{"compound": "(0001) face of bare ruthenium", "system": "ordered monolayer of the carboxylic acid C12H22O2 (R-COOH → RCOO* + ½ H2, R = undec-10-enyl), 5.29 molecules/nm², 1 per cell", "method": "optB88-vdW on rev-vdW-DF2 geometries", "remark": "this kind of calculation missed its lab check; such changes were mostly too negative; noisy by about 0.05 eV", "change in work function on coating [eV]": -1.47}
{"compound": "hydroxylated rutile SnO2(110), with 4.7 terminal OH and 4.7 bridging OH per nm²", "system": "ordered monolayer of the aminosilane C14H16F17NSi (O-H* + R-SiMe2(NMe2) → O-SiMe2R* + HNMe2, R = 1H,1H,2H,2H-perfluorodecyl), 2.33 molecules/nm², 1 per cell", "method": "rev-vdW-DF2", "remark": "this kind of calculation missed its lab check; sensitive to the slab's thickness; such changes were mostly too negative", "change in work function on coating (the step in the vacuum level, with no band bending) [eV]": 0.49}
{"compound": "fully H-terminated diamond (111), i.e. one H atop each top-layer C", "system": "ordered monolayer of the alkyne C20H38 (C-H* + R-C≡CH → C-CH=CHR*, R = octadecyl), 3.65 molecules/nm², 1 per cell", "method": "optB88-vdW on rev-vdW-DF2 geometries", "remark": "this kind of calculation missed its lab check; such changes were mostly too negative", "change in work function on coating (the step in the vacuum level, with no band bending) [eV]": -0.45}
{"compound": "adsorbate-free monoclinic ZrO2(-111) surface", "system": "ordered monolayer of the amine C10H6F17N (R-NH2 → RNH2*, R = 1H,1H,2H,2H-perfluorodecyl), 2.25 molecules/nm², 1 per cell", "method": "r2SCAN+rVV10 on rev-vdW-DF2 geometries", "remark": "this kind of calculation missed its lab check; such changes were mostly too negative", "change in work function on coating (the step in the vacuum level, with no band bending) [eV]": -0.62}
{"compound": "bare tetragonal W2N(001), of the β-Mo2N type", "system": "ordered monolayer of the thiol C8H18S (R-SH → RS* + ½ H2, R = octyl), 3.64 molecules per nm², 2 per cell", "method": "BEEF-vdW on rev-vdW-DF2 geometries", "remark": "this kind of calculation missed its lab check; such changes were mostly too negative", "change in work function on coating [eV]": -0.76}
{"compound": "(111) face of bare platinum", "system": "ordered monolayer of the carboxylic acid C8H8O2 (R-COOH → RCOO* + ½ H2, R = benzyl), 3.75 molecules/nm², 1 per cell", "method": "r2SCAN+rVV10 on rev-vdW-DF2 geometries", "remark": "this kind of calculation missed its lab check; such changes were mostly too negative", "change in work function on coating [eV]": -1.68}
{"compound": "clean TiN(100) surface", "system": "ordered monolayer of the alcohol C12H26O (R-OH → RO* + ½ H2, R = dodecyl), 4.48 molecules/nm², 2 per cell", "method": "BEEF-vdW on rev-vdW-DF2 geometries", "remark": "this kind of calculation missed its lab check; such changes were mostly too negative", "change in work function on coating [eV]": 0.23}
{"compound": "(100) face of bare copper", "system": "ordered monolayer of the carboxylic acid C12H22O2 (R-COOH → RCOO* + ½ H2, R = undec-10-enyl), 3.94 molecules/nm², 1 per cell", "method": "optB88-vdW on rev-vdW-DF2 geometries", "remark": "this kind of calculation missed its lab check; such changes were mostly too negative; noisy by about 0.05 eV", "change in work function on coating [eV]": -0.47}
{"compound": "bare ZrN(100)", "system": "ordered monolayer of the amine C8H19N (R-NH2 → RNH2*, R = octyl), 3.18 molecules per nm², 1 per cell", "method": "r2SCAN+rVV10 on rev-vdW-DF2 geometries", "remark": "this kind of calculation missed its lab check; such changes were mostly too negative", "change in work function on coating [eV]": -0.96}
{"compound": "(111) face of bare aluminum", "system": "ordered monolayer of the carboxylic acid C19H38O2 (R-COOH → RCOO* + ½ H2, R = octadecyl), 4.84 molecules/nm², 1 per cell", "method": "rev-vdW-DF2", "remark": "this kind of calculation missed its lab check; such changes were mostly too negative; a thicker slab binds a little more weakly", "change in work function on coating [eV]": -1.90}
{"compound": "clean MgO(100) surface", "system": "ordered monolayer of the carboxylic acid C11H5F17O2 (R-COOH → RCOO* + H*, R = 1H,1H,2H,2H-perfluorodecyl, H* on a surface anion), 3.25 molecules/nm², 2 per cell", "method": "r2SCAN+rVV10 on rev-vdW-DF2 geometries", "remark": "this kind of calculation missed its lab check; such changes were mostly too negative", "change in work function on coating (the step in the vacuum level, with no band bending) [eV]": 2.49}
{"compound": "(111) face of bare rhodium", "system": "ordered monolayer of the carboxylic acid C9H18O2 (R-COOH → RCOO* + ½ H2, R = octyl), 4.02 molecules/nm², 1 per cell", "method": "optB88-vdW on rev-vdW-DF2 geometries", "remark": "this kind of calculation missed its lab check; such changes were mostly too negative; noisy by about 0.05 eV", "change in work function on coating [eV]": -1.37}
{"compound": "bare wurtzite ZnO(10-10)", "system": "ordered monolayer of the alcohol C18H38O (R-OH → RO* + H*, R = octadecyl, H* on a surface anion), 4.47 molecules per nm², 3 per cell", "method": "rev-vdW-DF2", "remark": "this kind of calculation missed its lab check; such changes were mostly too negative; protons moved, so the layer isn't quite the equation's product", "change in work function on coating (the step in the vacuum level, with no band bending) [eV]": -0.98}
{"compound": "(110) face of bare tantalum", "system": "ordered monolayer of the phosphonic acid C7H9O3P (R-PO(OH)2 → RPO3H* + ½ H2, R = benzyl), 5.21 molecules/nm², 2 per cell", "method": "BEEF-vdW on rev-vdW-DF2 geometries", "remark": "this kind of calculation missed its lab check; such changes were mostly too negative", "change in work function on coating [eV]": -2.49}
{"compound": "(110) face of bare niobium", "system": "ordered monolayer of the phosphonic acid C12H27O3P (R-PO(OH)2 → RPO3H* + ½ H2, R = dodecyl), 5.21 molecules/nm², 2 per cell", "method": "BEEF-vdW on rev-vdW-DF2 geometries", "remark": "this kind of calculation missed its lab check; such changes were mostly too negative", "change in work function on coating [eV]": -2.27}
{"compound": "bare AlN(10-10)", "system": "ordered monolayer of the carboxylic acid C12H22O2 (R-COOH → RCOO* + H*, R = undec-10-enyl, H* on a surface anion), 4.32 molecules per nm², 2 per cell", "method": "r2SCAN+rVV10 on rev-vdW-DF2 geometries", "remark": "this kind of calculation missed its lab check; such changes were mostly too negative", "change in work function on coating (the step in the vacuum level, with no band bending) [eV]": -0.69}
{"compound": "(110) face of bare molybdenum", "system": "ordered monolayer of the sulfonic acid C6H6O3S (R-SO3H → RSO3* + ½ H2, R = phenyl), 4.09 molecules/nm², 2 per cell", "method": "BEEF-vdW on rev-vdW-DF2 geometries", "remark": "this kind of calculation missed its lab check; such changes were mostly too negative", "change in work function on coating [eV]": -2.64}
{"compound": "clean RuO2(110) surface", "system": "ordered monolayer of the alcohol C12H26O (R-OH → RO* + H*, R = dodecyl, H* on a surface anion), 5.1 molecules/nm², 2 per cell", "method": "rev-vdW-DF2", "remark": "this kind of calculation missed its lab check; r2SCAN+rVV10's magnetism here may be an artefact; such changes were mostly too negative; protons moved, so the layer isn't quite the equation's product; without spin, though the layer may be magnetic", "change in work function on coating [eV]": -1.45}
{"compound": "bare rutile TiO2(110)", "system": "ordered monolayer of the carboxylic acid C5H10O2 (R-COOH → RCOO* + H*, R = butyl, H* on a surface anion), 2.61 molecules/nm², 1 per cell", "method": "BEEF-vdW on rev-vdW-DF2 geometries", "remark": "this kind of calculation missed its lab check; sensitive to the slab's thickness; such changes were mostly too negative", "change in work function on coating (the step in the vacuum level, with no band bending) [eV]": -1.32}
{"compound": "bare α-Al2O3(1-102)", "system": "ordered monolayer of the alcohol C18H38O (R-OH → RO* + H*, R = octadecyl, H* on a surface anion), 2.74 molecules per nm², 2 per cell", "method": "optB88-vdW on rev-vdW-DF2 geometries", "remark": "this kind of calculation missed its lab check; such changes were mostly too negative", "change in work function on coating (the step in the vacuum level, with no band bending) [eV]": -0.61}
{"compound": "clean GaN(10-10) surface", "system": "ordered monolayer of the carboxylic acid C8H8O2 (R-COOH → RCOO* + H*, R = benzyl, H* on a surface anion), 2.43 molecules/nm², 2 per cell", "method": "optB88-vdW on rev-vdW-DF2 geometries", "remark": "this kind of calculation missed its lab check; such changes were mostly too negative", "change in work function on coating (the step in the vacuum level, with no band bending) [eV]": -1.25}
{"compound": "bare tetragonal SrTiO3(001), TiO2-ended", "system": "ordered monolayer of the amine C6H7N (R-NH2 → RNH2*, R = phenyl), 3.3 molecules per nm², 1 per cell", "method": "rev-vdW-DF2", "remark": "this kind of calculation missed its lab check; such changes were mostly too negative", "change in work function on coating (the step in the vacuum level, with no band bending) [eV]": -1.47}
{"compound": "clean β-Ga2O3 (010) surface", "system": "ordered monolayer of the alcohol C10H5F17O (R-OH → RO* + H*, R = 1H,1H,2H,2H-perfluorodecyl, H* on a surface anion), 1.46 molecules/nm², 1 per cell", "method": "BEEF-vdW on rev-vdW-DF2 geometries", "remark": "this kind of calculation missed its lab check; such changes were mostly too negative; includes a rearrangement of the surface", "change in work function on coating (the step in the vacuum level, with no band bending) [eV]": 0.09}
{"compound": "(111) face of bare gold", "system": "ordered monolayer of the phosphonic acid C11H23O3P (R-PO(OH)2 → RPO3H* + ½ H2, R = undec-10-enyl), 3.43 molecules/nm², 1 per cell", "method": "r2SCAN+rVV10 on rev-vdW-DF2 geometries", "remark": "this kind of calculation missed its lab check; such changes were mostly too negative; without the herringbone reconstruction", "change in work function on coating [eV]": -0.51}